Calculated properties

Compound, Space group, Case, Theory, Remark, Specific surface energy [J m⁻²], experiment
B27-TiB, -, "(001) facet, 11.3 Å film", r²SCAN, doubtful: it includes the strain energy of another functional's geometry, 3.28, -
Nb₄N₅, No. 87, "(001) facet, 6.4 Å film", rev-vdW-DF2, doubtful: it includes the strain energy of another functional's geometry, 1.52, -
anti-CdI2-type Ti₂O, No. 164, "(10-10) facet, 12.9 Å film", MACE-MPA-0 (machine-learned potential), -, 2.07, -
IrMn₃, No. 194, "(0001) facet, 8.0 Å film", RPBE, doubtful, 2.41, -
thortveitite (Sc₂Si₂O₇), -, "(110) facet, 5.1 Å film", MACE-MPA-0+D3(BJ) (machine-learned potential), -, 1.20, -
beta-TaNO, No. 14, "(001) facet, 5.2 Å film", GGA-PBE, -, 1.37, -
η-Sn₄Au, No. 68, "(001) facet, 13.1 Å film", GGA-PBE, -, 0.45, -
rocksalt SnTe, -, "(001) facet, 18.9 Å film", SevenNet-l3i5 (machine-learned potential), -, 0.15, -
ScKBr₄, No. 65, "(010) facet, 21.2 Å film", GGA-PBE, -, 0.03, -
wurtzite CuCl, P63mc, "(11-20) surface, 5.7 Å film", PW91, -, 0.02, -
Cu₂Pt, No. 139, "(001) facet, 14.7 Å film", LDA, doubtful: it includes the strain energy of another functional's geometry, 2.12, -
Hf₅CN₄, No. 87, "(110) facet, 20.4 Å film", vdW-DF-cx, doubtful: it includes the strain energy of another functional's geometry, 2.59, -
rock-salt NbC, Fm-3m, "(001) surface, 4.4 Å film", PET-OMAD-S (machine-learned potential), -, 1.60, NbC (Fm-3m): mean surface energy 2.35 J/m²
NiFe, Pmma, "(001) surface, 12.9 Å film", r²SCAN, -, 2.11, -
R-MnO₂, -, "(001) facet, 4.6 Å film", PET-OMat-S (machine-learned potential), not the ground state, 0.67, -
ordered Hf₀.₅Zr₀.₅S₂, No. 14, "(010) facet, 9.4 Å film", PET-OMat-S (machine-learned potential), -, 0.38, -
MoGeSi, No. 63, "(001) facet, 4.6 Å film", SevenNet-0 (machine-learned potential), -, 0.94, -
L12 Pt₃Mn, No. 221, "(111) facet, 6.8 Å film", GGA-PBE, -, 1.67, -
gamma-P₃N₅, -, "(100) facet, 6.5 Å film", MACE-MPA-0+D3(BJ) (machine-learned potential), -, 2.91, -
Na3In2CoO6, C2/m, "(010) surface, 14.1 Å film", PET-MAD-S 1.6 (machine-learned potential), -, 1.51, -
rock-salt PbSe, Fm-3m, "(001) surface, 6.2 Å film", GGA-PBE, -, 0.12, -
15R-ZnS, -, "(11-20) facet, 5.8 Å film", MACE-MPA-0+D3(BJ) (machine-learned potential), -, 0.72, -
Rh₂S₃, No. 167, "(0001) facet, 5.3 Å film", PET-OMAD-S+D3(BJ) (machine-learned potential), -, 1.70, -
TiTa, Cmmm, "(010) surface, 4.6 Å film", EAM (force field), -, 1.65, -